An ordered monolayer of the alkene C8H7F9 (Si-H* + R-CH=CH2 → Si-CH2CH2R*, R = 1H,1H,2H,2H-perfluorohexyl) on H–Si(100)-2×1 (two H per dimer, one on each Si) (areal density 2.26 nm⁻², 2-molecule supercell) was studied in rev-vdW-DF2 (remark: this kind of calculation missed its lab check), where its monolayer thickness (top atom of the uncoated surface to top atom of the molecules, excluding H) equals 7.3 Å.
A Ga atom (bonded to 5 O; 2.95 Å from the defect) at interstitial H (charge -1; as a hydroxyl; nearest metals Ga at 2.4 Å, In at 2.5 Å, Ga at 2.8 Å, Ga at 2.9 Å and In at 3.0 Å) in non-crystalline In–Ga–Zn oxide with [In]:[Ga]:[Zn] = 1:2:1 was studied in DFT (r2SCAN) (remark: such values missed their lab check; a learned potential made the glass; it may ionize in a larger cell; metals trap two of the electrons, and in HSE06 such forms are almost never as stable as charge +1; includes a lasting rearrangement of the glass), where its ⁷¹Ga QCC (C_Q) equals -15.6 MHz and its EFG asymmetry parameter η equals 0.64.